Calculated properties

* VCrBr6, 2D slab: r²SCAN maximum site-projected spin moment 3.080 μB
* ordered AlP0.25As0.75 [Pmm2], neutral antisite aluminum on the phosphorus sublattice, under -2.4% of biaxial strain in the (001) plane, 32-atom cell: HSE06 maximum site-projected spin moment 0.000 μB
* rock-salt RbBr [Fm-3m], neutral Rb vacancy, 32-atom cell: r²SCAN maximum site-projected spin moment 0.089 μB
* ordered W0.5Mo0.5O3 [P4cc], nitrogen substitutional on oxygen (next to 1 W), 1 in 24: PBE maximum site-projected spin moment 0.739 μB
* KMnS2 [C2/c], (001) surface, 9.7 Å film: PBE maximum site-projected spin moment 2.683 μB
* GdCl3 [P63/m]: PBE maximum site-projected spin moment 6.782 μB
* (11-20)-oriented GdY2N3 surface [P-3m1], 3.4 Å film: PBEsol maximum site-projected spin moment 6.773 μB
* (1 0 0)-oriented WTiO4 surface [Imm2], 4.0 Å film: PBE maximum site-projected spin moment 0.937 μB
* (0 0 1)-oriented CoTa2O6 surface [P42/mnm], 4.5 Å film: PBEsol maximum site-projected spin moment 2.482 μB
* In17RuP12As6 [Cm]: r2SCAN+rVV10 (remark: doubtful) maximum site-projected spin moment 0.097 μB
* titanite-type MnSi2O5: PBEsol maximum site-projected spin moment 4.004 μB
* CrF3 [R-3c]: r²SCAN maximum site-projected spin moment 2.863 μB; vs measured: ordered moment 3 μB (for Cr, 4.2 K)